crystal; case; method; result
F/α-cristobalite SiO2(101) at a coverage of 4.9 nm⁻²; "etch step (*O)2SiF2 + CF2(g) → (*O)SiF2-CF2-*O (CF2 inserting into the Si-O back bond; once the site has reacted with 1 HF), 1.63 nm² cell"; r2SCAN+rVV10; "ZPE correction to the activation energy from the adsorbed state 0.04 eV; zero-point energy correction to the TS energy with respect to the isolated reactants 0.07 eV; ZPE(adsorbed reactant state) − ZPE(separated reactants) 0.03 eV; change in zero-point energy from the separated reactants to the product 0.11 eV"
Si(100) 2×1 with both atoms of every dimer bearing one H; etch step H2O2(g) → H2O (near the surface, with no covalent bond to it) + O (on the site's own Si and its neighbour Si), with the surface's Si-Si parted (the first reaction of H2O2 near the Si-H end group's bond of (*Si)2(*SiH)SiH), 1.18 nm² cell; r2SCAN+rVV10; "zero-point correction to the activation barrier from the adsorbed state -0.05 eV; ZPE correction to the transition-state energy (vs. separated reactants) -0.02 eV; ZPE contribution to the adsorption energy of the unreacted adsorbed state 0.04 eV; zero-point vibrational energy correction to the reaction energy, separated reactants to product 0.05 eV"